First-principles data

DFT (r2SCAN) predicts that Sr4La12Ni16Sn29Sb3 (Cmm2) has an adsorption energy of H less that of CO by r2SCAN of 1.46 eV.